Calculations on WMoO$_{5}$ (Amm2) with GGA-PBEsol yield a calculated bandgap energy of 0.0 eV.